{"formula": "V2Si4O11", "sg": "P1", "xc": "r2SCAN+U", "largest atomic moment [μB]": 1.48, "magnetisation [T]": 0.00, "lead of parallel spins over the best other order [meV per magnetic atom]": -108}
{"formula": "Sr2InIrO6", "sg": "C2/m", "xc": "r2SCAN", "largest atomic moment [μB]": 0.82, "magnetisation [T]": 0.00, "lead of parallel spins over the best other order [meV per magnetic atom]": -16}
{"formula": "CrRhF6", "sg": "P312", "xc": "r2SCAN+U", "largest atomic moment [μB]": 2.41, "magnetisation [T]": 0.00, "lead of parallel spins over the best other order [meV per magnetic atom]": -5}
{"formula": "LiNiCr(PO4)2", "sg": "Pmn2_1", "xc": "r2SCAN+U", "largest atomic moment [μB]": 2.43, "magnetisation [T]": 0.00, "lead of parallel spins over the best other order [meV per magnetic atom]": -6}
{"formula": "FeCoSi4", "sg": "Cmce", "xc": "r2SCAN", "largest atomic moment [μB]": 0.74, "magnetisation [T]": 0.15, "size of the spin polarisation at Fermi level [%]": 93, "lead of parallel spins over the best other order [meV per magnetic atom]": 46}
{"formula": "WMo2O6", "sg": "P-31m", "xc": "r2SCAN+U", "largest atomic moment [μB]": 1.60, "magnetisation [T]": 0.00, "lead of parallel spins over the best other order [meV per magnetic atom]": -377}
{"formula": "NiPtO3", "sg": "C2/m", "xc": "r2SCAN+U", "largest atomic moment [μB]": 1.68, "magnetisation [T]": 0.00, "lead of parallel spins over the best other order [meV per magnetic atom]": -8}
{"formula": "MnRuSn", "sg": "P21/m", "xc": "r2SCAN", "largest atomic moment [μB]": 3.90, "magnetisation [T]": 0.00, "size of the spin polarisation at Fermi level [%]": 0.00, "lead of parallel spins over the best other order [meV per magnetic atom]": -81}
{"formula": "Co3Ni", "sg": "P6_3/mmc", "xc": "r2SCAN", "largest atomic moment [μB]": 1.94, "magnetisation [T]": 1.67, "size of the spin polarisation at Fermi level [%]": 48, "lead of parallel spins over the best other order [meV per magnetic atom]": 122}
{"formula": "CuMgV2O7", "sg": "P2/c", "xc": "r2SCAN+U", "largest atomic moment [μB]": 0.71, "magnetisation [T]": 0.00, "lead of parallel spins over the best other order [meV per magnetic atom]": -4}
{"formula": "Fe2Co2AlB4", "sg": "Immm", "xc": "r2SCAN", "largest atomic moment [μB]": 1.73, "magnetisation [T]": 0.00, "size of the spin polarisation at Fermi level [%]": 0.00, "lead of parallel spins over the best other order [meV per magnetic atom]": -6.7}
{"formula": "CuCo3O6", "sg": "C2/m", "xc": "r2SCAN", "largest atomic moment [μB]": 0.54, "magnetisation [T]": 0.23, "size of the spin polarisation at Fermi level [%]": 100, "lead of parallel spins over the best other order [meV per magnetic atom]": 10}
{"formula": "Dy3Er3Pb2B2", "sg": "Amm2", "xc": "r2SCAN", "remark": "4f moments left out", "largest atomic moment [μB]": 0.12, "magnetisation [T]": 0.07, "size of the spin polarisation at Fermi level [%]": 26}
{"formula": "ordered Hf0.75Ti0.25", "sg": "P-6m2", "xc": "r2SCAN", "remark": "the magnetic order is undecided", "largest atomic moment [μB]": 0.40, "magnetisation [T]": 0.03, "size of the spin polarisation at Fermi level [%]": 1, "lead of parallel spins over the best other order [meV per magnetic atom]": 3}
{"formula": "NiCrO2", "sg": "C2/m", "xc": "r2SCAN", "largest atomic moment [μB]": 2.41, "magnetisation [T]": 0.00, "lead of parallel spins over the best other order [meV per magnetic atom]": -31}
{"formula": "FeCo2", "sg": "I4/mmm", "xc": "r2SCAN", "largest atomic moment [μB]": 2.99, "magnetisation [T]": 2.27, "size of the spin polarisation at Fermi level [%]": 57, "lead of parallel spins over the best other order [meV per magnetic atom]": 239}